| Compound | Symmetry | System | Method | Remark | Result |
|---|---|---|---|---|---|
| zinc-blende gallium monoarsenide | F-43m, No. 216 | nearest-neighbor B_Ga–v_As pair, charge +3, atom: Ga with 3 As at 2.39 Å, 3.0 Å from the defect | PBEsol ΔSCF on r2SCAN geometries | such values missed their lab check, which had only other elements; one k-point can split like atoms by about 0.3 eV; less sure, as charge may have moved towards the hole | Ga 2p XPS chemical shift relative to the defect-free host 1.07 eV |
| SiH2Cl2 adsorbed on Co/Si-terminated CoSi(100) precovered with 4.3 PF3 per nm² | - | 1.17 nm² cell | rev-vdW-DF2 | - | nearest surface Co distance from adsorbate Si 2.28 Å; nearest surface Co distance from adsorbate H 1.52 Å; longest Cl-Si bond length in the adsorbate 2.11 Å; longest Si-H bond length in the adsorbate 1.79 Å |
| amorphous InGaZnO4 with 6.9 OH/nm² | - | band of the O-H stretch of OH bonded to Ga and In (one mode per cell) at the reacting site after the step O-SiH2(NEt2)* + H2O → O-SiH2(OH)* + HNEt2 (earlier: SiH2(NEt2)2 binds at O-H and loses NEt2 as HNEt2), 1.2 nm² supercell | GGA-PBEsol | one small patch, and a learned potential made the glass; the product may have lower forms | mean bond distance of the stretching bonds 0.973 Å |
| the gas-phase insertion TaF5 + SiF2 → Ta(SiF3)F4 | - | - | ωB97M-V//ωB97X-D3(BJ) | this method missed its lab check on transition metals' reaction enthalpies | ΔG_rxn (200 °C, 1 bar) -7.8 kJ/mol; ΔG_rxn (300 °C, 1 bar) 8.7 kJ/mol; ΔG_rxn (400 °C, 1 bar) 25.0 kJ/mol |
| a single Ni adatom at a B step (with a triangular microfacet) of Os(0001) | - | - | RPBE | the same calculation in r2SCAN+rVV10 missed its lab check on metal adatoms | adsorption energy at the step foot, relative to the free atom (negative = bound) -4.245 eV |
| rhombohedral lanthanum aluminium oxide | R-3c, No. 167 | Ti_Al, net magnetization 0 μB (q = +1), 1 μB (q = 0) | DD-r2SCAN | such values missed their lab check | full width at half maximum of the emission band at 0 K for electron capture at charge +1 0.56 eV; emission FWHM at 0 K for hole capture in charge state 0 0.57 eV |
| Q³ α-cristobalite SiO2(101) surface (4.9 SiOH nm⁻²) | - | band of the O-H stretch of weakly hydrogen-bonded OH bonded to Si (2 modes per cell) at the reacting site before the step O-HfCl3* + H2O2 → O-HfCl2(OOH)* + HCl (earlier: HfCl4 binds at O-H and loses Cl as HCl), 1.6 nm² supercell | HSE06-D3(BJ) | not checked against measurements | integrated IR absorption intensity per cell, polarised along the surface normal 86 km/mol |
| Si3H8 adsorbed on Si-terminated MnP-type RhSi(011) (axes b < a < c) precovered with 4.4 CH2CHCH2 per nm² | - | 1.58 nm² surface supercell | RPBE//rev-vdW-DF2 | the same calculation in rev-vdW-DF2 missed its lab check on clean surfaces | Ead (negative = bound) 0.49 eV |
| inverse spinel dizinc stannate | P4_122, No. 91 | Pd_i | DD-RSH-CAM | - | nearest-neighbour Pd–O distance, charge state +4 1.97 Å; nearest-neighbour Pd–O distance, charge state +3 2.00 Å; nearest-neighbour Pd–O distance, charge state +2 2.12 Å; nearest-neighbour Pd–O distance, charge state +1 2.00 Å; nearest-neighbour Pd–O distance, charge state 0 1.98 Å |
| O2 on hydroxylated m-ZrO2(-111) (2.3 terminal OH, 2.3 bridging OH, 2.3 H2O per nm²) | - | non-dissociative adsorption, θ = 0.75 nm⁻² | ωB97M-V//r2SCAN+rVV10 | not checked against measurements | energy of adsorption, negative when adsorption is favorable -0.21 eV |
| subsurface interstitial O under the Pt(111) surface | - | the most weakly bound atom of an adsorbed layer of 14.8 O atoms/nm² (7 per cell), with the others left on the surface, most stable site 2.15 to 4.3 Å deep | r2SCAN+rVV10 on rescaled rev-vdW-DF2 geometries | the same calculation in rev-vdW-DF2 missed its lab check on pure metals; metastable, as a structure with a displaced host atom lies lower; reference state: metastable, as a structure with a displaced host atom lies over 1 eV lower | relative energy vs. surface O 0.03 eV |
| cubic diindium trioxide | - | nearest-neighbor Ga_In–N_O pair, charge +2, spin 1/2, on the In site with 6 O at a mean 2.19 Å, about C1 symmetry, nucleus: In with 6 O at 2.13 to 2.34 Å, 3.32 Å from the atom with the most spin | PBEsol on HSE06 geometries | the isotropic part lacks core polarization | indium-115 isotropic HFC constant 120 MHz; ¹¹⁵In anisotropic HF coupling A_aniso (A∥ = A_iso + 2A_aniso) 9.23 MHz |
| Fe_B defect in a freestanding h-BN monolayer | - | - | HSE | the spin is unsure; such sites, shapes and spins missed their lab check | net magnetic moment from spin at q = +1 2 μ_B |
| an adlayer of CHC on Rh(100) | - | 1.16 nm² cell | rev-vdW-DF2 | - | work function Φ at 0.9 nm⁻² 5.18 eV; layer-averaged Bader charge of the adsorbates at a surface density of 0.9 nm⁻² -0.45 e; work function Φ at 3.4 nm⁻² 4.64 eV; layer-averaged Bader charge of the adsorbates at a surface density of 3.4 nm⁻² -0.46 e; work function Φ at 5.2 nm⁻² 4.23 eV; layer-averaged Bader charge of the adsorbates at a surface density of 5.2 nm⁻² -0.47 e |
| amorphous In-Ga mixed oxide with a molar In-to-Ga ratio of 3:1 | - | O atom (bonded to 4 In; 3.38 Å from the defect) at an O vacancy with one H 2.3 Å away (charge -1; as H on metal; the missing O was bonded to 3 In; the metals nearest to the vacant site are In at 1.3 Å, In at 2.0 Å, In at 2.5 Å, In at 3.7 Å and In at 3.8 Å) | r²SCAN | not checked against measurements; a learned potential made the glass; the structure isn't a minimum in HSE06; it may ionize in a larger cell; metals trap two of the electrons, and in HSE06 such forms are almost never as stable as charge +1; without the cell's charged background, about 0.2 eV higher per unit of positive charge; with the core hole its sign may differ | initial-state O 1s core-level binding energy shift relative to the O average in the defect-free film 0.15 eV; initial-state ΔBE(O 1s) vs. the same atom without the defect 0.00 eV |
| hydroxylated alpha-Al2O3 (0001) surface with 15.3 bridging OH groups per square nanometre | - | reaction O-H* + V(NMe2)4 → O-V(NMe2)3* + HNMe2 (first ligand exchange), surface cell area 1.37 nm² | r2SCAN+rVV10 | - | zero-point correction to Ea from the adsorbed state 0.03 eV; ZPE contribution to the saddle-point energy relative to the separated reactants 0.04 eV; zero-point correction to E_ads before reaction 0.01 eV; ZPE correction to the reaction energy, separated reactants → separated products -0.03 eV |
| 2H-WSe2 (P63/mmc) with Te on 1% of the Se sites (3.2×10²⁰ cm⁻³) | - | bulk layered crystal, periodic array of neutral dopants, at the undoped r2SCAN+rVV10 lattice, no spin-orbit coupling | r2SCAN on r2SCAN+rVV10 geometries | not checked against measurements | CB velocity ratio (doped/undoped, corrected for zone folding, at the EF expected for 1 e⁻ per dopant) 1.01; retained spectral weight (unfolded conduction band, at the level for 1 electron/dopant) 99 %; projection of the conduction band onto Te atoms at the Fermi energy for one electron per dopant atom 0.6 %; wavefunction weight of the undoped conduction band on the replaced atom, at the nominal Fermi level for one electron per impurity atom 0.3 % |
| cubic titanium(III) nitride | Fm-3m, No. 225 | (7 11 9) free surface, unreconstructed, vicinal to N-terminated (111), lowest-energy edge termination in PBEsol at midway chemical potentials, least-coordinated atom N (3 neighbours), 1 N atom per period fewer than bulk plus terraces | r2SCAN+rVV10 on rescaled PBEsol geometries | not checked against measurements | E_vac − EF 5.73 eV |
| H loss from Si3H8* to give SiH3SiHSiH3* and H* on the Si-terminated (112) facet of tetragonal-phase WSi2 already carrying 14.5 F adatoms per nm² | - | 1.24 nm² surface supercell | rev-vdW-DF2 | the layer has a lower arrangement that the search missed; the surface itself rearranges; counts from the reactant's rearranged layer; the top may be too high, as its layer is in a higher form than the reactant's; may include a further rebuilding of the surface | Si-H bond length in the transition state (breaking bond) 1.88 Å; transition-state imaginary-mode wavenumber with immobile slab atoms, sign dropped 592 1/cm; transition-state net Bader charge of the adsorbate -0.02 e; ZPE correction to Ea,fwd -0.04 eV |
| c-elemental silicon | - | nearest-neighbor Bi_Si–v_Si pair, charge 0, spin 1/2, about Cs symmetry, nucleus: Si with 4 Si at 2.36 Å, 6.66 Å from the atom with the most spin | DD-PBE0 on HSE06 geometries | the ground state is unsure; may be spin-contaminated; rough, as it's sensitive to the k-mesh; the isotropic part lacks core polarization | isotropic hyperfine constant a(²⁹Si) 16.6 MHz; ²⁹Si anisotropic hyperfine parameter b (with A∥ = a + 2b) 3.41 MHz |
| fluorosilicate glass (SiOF) with 7% F (modelled as Si36F8O68) | - | reaction Si-O + H2S → Si-SH + H-O of one molecule with one Si-O bond, at one 1.63 Å bond picked for a low transition state, with the attacked Si bonded to 4 O, and the leaving O to 2 Si at an angle of 132° to the bond | r2SCAN+rVV10 | this method missed its lab check on reaction energies; the glass is a bond-switching model | product-state energy with the free molecule plus empty glass as the zero of energy (negative = more stable) 1.08 eV |
| near-interface oxygen vacancy in a-Y2O3/a-SiO2 | - | 1.3 Å into the amorphous Y2O3 from interface 1, total charge 0, reaction: among the atoms of the O vacancy + H2, a step that breaks Y-O, Y-H, Y-O and Y-H and forms Y-H, Y-O, Y-H and Y-H | r2SCAN+rVV10 + transition-state theory with a kT/h prefactor | one path at one site in one model; a more direct path may be much lower; an end point may not be fully relaxed; more than one step, with one saddle converged; not checked against measurements | log10 kf (kf in s⁻¹, ZPE-corrected) at 125 °C -4.4; log10 kf (kf in s⁻¹, ZPE-corrected) at 400 °C 2.9 |
| In at the Σ11 symmetric tilt grain boundary of bcc Mo with boundary plane (113) and tilt axis [1-10] | - | Γ = 1/0.99 atoms/nm² | r²SCAN | not checked against measurements | ΔE_seg,FS from substitutional bulk Mo, minimum-energy site on either fracture surface, negative if bound -2.63 eV |
| (2×1)-reconstructed Si0.5Ge0.5(100) with each dimer atom capped by a single H | - | C atom (in CH3; bonded to 3 H, and to Si of the surface) of reacted ZnMe2 (split into CH3Zn (on Ge) and CH3 (on Si)), areal coverage of 0.82 per square nanometer | r2SCAN+rVV10 | one random arrangement of the alloy; other products may be lower | C–H bond length 1.09 Å; adsorbate–surface C–Si bond length 1.88 Å; z coordinate relative to the highest non-hydrogen atom of the slab without adsorbate 1.7 Å |
| gaseous MnCl(CO)3 | - | name: tricarbonylchloromanganese | binary-encounter-Bethe (BEB) theory on G0W0 levels//ωB97X-D3(BJ) | not checked against measurements | total electron-impact ionization cross section at 70 eV 15.2 Å²; total electron-impact ionization cross section at 100 eV 15.6 Å²; total electron-impact ionization cross section at 200 eV 13.4 Å²; total electron-impact ionization cross section at 500 eV 8.43 Å²; total electron-impact ionization cross section at 1000 eV 5.27 Å² |
| gaseous LaCl2(NHMe) | - | name: dichloro(methylamido)lanthanum | G0W0@ωB97X-D3(BJ)//ωB97X-D3(BJ) | not checked against measurements | negative of the energy of occupied level 1 relative to vacuum, counted from the highest, degenerate levels grouped 9.1 eV; negative of the energy of occupied level 2 relative to vacuum, counted from the highest, degenerate levels grouped 10.7 eV; negative of the energy of occupied level 3 relative to vacuum, counted from the highest, degenerate levels grouped 11.0 eV; negative of the energy of occupied level 4 relative to vacuum, counted from the highest, degenerate levels grouped 11.2 eV; negative of the energy of occupied level 5 relative to vacuum, counted from the highest, degenerate levels grouped 11.3 eV; negative of the energy of occupied level 6 relative to vacuum, counted from the highest, degenerate levels grouped 11.8 eV |
| SiHI2(ads) → SiHI(ads) + I(ads) over Si-precovered (14.4 per nm²) Ru/Si-terminated RuSi(110) of the CsCl type | - | 0.97 nm² surface supercell | harmonic transition-state theory on RPBE//rev-vdW-DF2 | the surface itself rearranges | log10 of the backward rate constant in site⁻¹ s⁻¹ at 300 °C and unit coverages 7.7 |
| amorphous Al2O3 on amorphous In3GaZn2O8 | - | Al atom (bonded to 4 O at 1.72 to 1.87 Å; 2.0 Å from the defect's centre; 0.8 Å into the amorphous Al2O3 from the interface) at an O vacancy (charge +2; 0.6 Å into the amorphous In3GaZn2O8 from the interface) in a stack | r2SCAN ΔSCF on HSE06 geometries | atoms' shifts narrowly missed their lab check; one small model of the interface; includes a wider rearrangement of the stack; atoms move off their sites; the frozen core made Al's shifts 12% off in test molecules | XPS binding-energy shift of Al 2p from the same atom's defect-free value 1.37 eV |
| reaction ZrCp2Cl2* → ZrCpCl2* + (Cp)* on Si-terminated ZrSi2(021) (axes c < a < b) | - | - | r2SCAN+rVV10//rev-vdW-DF2 | this method puts whole depositions too far uphill | energy change of the surface reaction, each species adsorbed on its own -0.97 eV |
| fluorinated monoclinic HfO2(001), with 7.6 bridging F per nm² | - | F atom (bonded to Cl; F-Cl 1.66 Å) of intact adsorbed ClF3, coverage 0.95 per nm² | r2SCAN on r2SCAN+rVV10 geometries | one of several forms of this termination; the surface is metastable, as it has a lower form; at best metastable, as a reacted form is lower; less sure, as electrons probably drifted into a level that the hole pulls down | net Bader charge of the core-ionized fluorine atom, core-hole charge included 0.12 e; number of electrons gained by the adsorbate on core-hole formation from Bader analysis, which overestimates the charge transfer 0.29 |
| the reaction Ni(Me-amd)2* → Ni(Me-amd)* + Me-amd* on Al/Ni-terminated NiAl(110) precovered with 2.4 Me-amd per nm² | - | 1.64 nm² cell, Me-amd: N,N'-dimethylacetamidinate | harmonic transition-state theory on optB88-vdW//rev-vdW-DF2 | the same calculation in rev-vdW-DF2 missed its lab check on clean surfaces' barriers; an adsorbed state may be short-lived; the barrier may be far too high, as the path may not begin at the reactant's lowest pose; the saddle has no imaginary mode on a rigid slab; may be too fast, as any rise to the separated fragments isn't counted | 200 °C forward rate constant, log10(k/s⁻¹) 8.4; 300 °C forward rate constant, log10(k/s⁻¹) 9.4; 400 °C forward rate constant, log10(k/s⁻¹) 10.2 |
| near-interface oxygen vacancy in a-ZrO2/a-SiO2 | - | distance from interface 1 into the amorphous ZrO2: 0.3 Å | r²SCAN | one site in one model; shallow levels aren't counted; a lower structure may be missing | energetically favored charge state with the Fermi level at the top of the valence band of amorphous ZrO2 2 e; defect charge state with the Fermi level at the conduction band edge of amorphous ZrO2 -1 e |